Simulation summary

Calculations on Sr2Pt3CuGa4 [P-4m2] with DFT-r2SCAN yield a per-atom electron population of the occupied Pt(5d) states of 9.1, a platinum 5d band centre (filled states only, Fermi level at zero) of -3.51 eV, a per-atom electron population of the occupied Cu(3d) states of 9.7, a copper 3d band centre (filled states only, Fermi level at zero) of -3.17 eV, a per-atom electron population of the occupied Ga(4s) states of 1.4 and a gallium 4s band centre (filled states only, Fermi level at zero) of -6.59 eV.

Calculations on Zr$_{3}$Ru$_{2}$Rh [P4/mmm] with DFT-r2SCAN yield an ε$_{2}$^inter(3 eV) of 16 and an ε$_{2}$^inter(5 eV) of 13.

Calculations on SrYPt$_{2}$ [Pmn2$_{1}$] with DFT-r2SCAN (remark: metallic, and in good metals electrons carry most of the heat) yield a Pugh ratio (K/G) of 2.51, a longitudinal sound velocity of 3.53 km/s, a transverse speed of sound of 1.80 km/s, an average sound velocity of 2.02 km/s, a θ$_{D}$ of 208 K and a glass limit of κ$_{lat}$ of 0.47 W m-1 K-1.

With DFT-r2SCAN, we obtain for Th$_{2}$CoAu [P2$_{1}$/m] an energy width ΔE of the hyperbolic window of 0.00 eV and a mean interband ε″ (800–2500 nm) of 49.

With r2SCAN+rVV10, we obtain for Tl$_{2}$CuHgI$_{6}$ [C2/m] a theoretical minimum direct band gap of 0.55 eV and a theoretical E$_{g}$ (with SOC) of 0.37 eV.

With DFT-r2SCAN, we obtain for CaRh12B6 [R-3m] a first-neighbor distance r(Rh–B) of 2.19 Å and a first-neighbor distance r(Ca–Rh) of 3.30 Å.

With DFT-r2SCAN, we obtain for Ba$_{2}$PdPt$_{3}$As$_{4}$ [P$\bar{4}$m2] a DOS at the Fermi level (SOC included) of 0.58 per eV per atom.

Calculations on Ba2TeBr2F [Ibam] with r2SCAN+rVV10 yield an avg. Bader vol. (Ba) of 26.3 Å^3, an avg. Bader vol. (Te) of 47.3 Å^3, an avg. Bader vol. (Br) of 40.4 Å^3 and an avg. Bader vol. (F) of 14.8 Å^3.

With DFT-r2SCAN, we obtain for Y$_{3}$ScRu$_{4}$ [P4/mmm] a bulk elastic modulus of 125 GPa.

Calculations on NaCl-type CdTe with r2SCAN+rVV10 yield a per-atom electron population of the occupied Cd(4d) states of 10, a cadmium 4d band centre (filled states only, Fermi level at zero) of -8.61 eV, a per-atom electron population of the occupied Te(5s) states of 1.9, a tellurium 5s band centre (filled states only, Fermi level at zero) of -10.88 eV, a per-atom electron population of the occupied Te(5p) states of 5.0 and a tellurium 5p band centre (filled states only, Fermi level at zero) of -2.23 eV.

With DFT-r2SCAN, we obtain for ZrNi$_{2}$Ga$_{5}$ [I4/mmm] a DOS at the Fermi level of 0.31 per eV per atom.

With DFT-r2SCAN, we obtain for Pd$_{2}$CuAg$_{2}$ [C2/c] a DOS at the Fermi level of 0.31 per eV per atom.